Ni4SnSi3 in Cmm2 | MACE-MPA-0 (machine-learned potential) (remark: doubtful: it relaxed to a cell whose proportions differ from the given one's by over 8%) | formation energy from the elements -0.2 eV atom⁻¹
AgPd2Sn4 in R-3m | PBEsol | formation energy from the elements -0.4 eV atom⁻¹
AgIrPt4Al8 in P2/m | PET-OMat-S (machine-learned potential) | formation energy from the elements -0.8 eV atom⁻¹
filled skutterudite LaRu4Sb12 | rev-vdW-DF2 | formation energy from the elements -0.2 eV atom⁻¹
Ru2GeSi in P21 | LDA (remark: doubtful: it includes the strain energy of another functional's geometry) | formation energy from the elements -0.5 eV atom⁻¹
TlTaF6 in R-3m | AM05 (remark: doubtful: it includes the strain energy of another functional's geometry) | formation energy from the elements -2.9 eV atom⁻¹
Sn4SSe2Te in P4mm | PET-MAD-S 1.6 (machine-learned potential) | formation energy from the elements -0.4 eV atom⁻¹
MgWCo4Ga2 in P4/mmm | MACE-MPA-0 (machine-learned potential) | formation energy from the elements -0.1 eV atom⁻¹
Ru4ZnGa5 in P4/mmm | PBEsol | formation energy from the elements -0.3 eV atom⁻¹
Fe4Pd4Ni5 in I4/m | PET-OMat-S (machine-learned potential) | formation energy from the elements -0.1 eV atom⁻¹
SrAg3 in P63/mmc | HSE06 | formation energy from the elements -0.2 eV atom⁻¹
Ga3Al2N3P2 in Cm | PBEsol | formation energy from the elements -0.6 eV atom⁻¹
Nb4VCu5 in P4/mmm | SevenNet-l3i5 (machine-learned potential) | formation energy from the elements 0.2 eV atom⁻¹
Sr2AgGa in R3m | MS-B86bl (remark: doubtful: it includes the strain energy of another functional's geometry) | formation energy from the elements -0.3 eV atom⁻¹
GeCu3O4 in Pc | PBEsol | formation energy from the elements -0.8 eV atom⁻¹
Y4O3 in I4/mmm | LDA (remark: doubtful: it includes the strain energy of another functional's geometry) | formation energy from the elements -2.8 eV atom⁻¹
Cu2HgSiSeTe3 in Cm | SevenNet-0 (machine-learned potential) | formation energy from the elements -0.2 eV atom⁻¹
Hf2S3Se in R3m | rVV10 | formation energy from the elements -1.4 eV atom⁻¹
La3Te4 in R-3m | HSE06 (remark: doubtful: it includes the strain energy of another functional's geometry) | formation energy from the elements -1.7 eV atom⁻¹
RbAu3S2 in C2/m | r²SCAN | formation energy from the elements -0.4 eV atom⁻¹
HfZrIn6 in P4/nmm | SOGGA (remark: doubtful: it includes the strain energy of another functional's geometry) | formation energy from the elements -0.2 eV atom⁻¹
SrTaNO2 in P4mm | RPA@r2SCAN | formation energy from the elements -2.6 eV atom⁻¹
TaNb2Mo4 in R3m | PBEsol | formation energy from the elements 0.3 eV atom⁻¹
Zr4N3 in C2/m | HSE06 | formation energy from the elements -1.6 eV atom⁻¹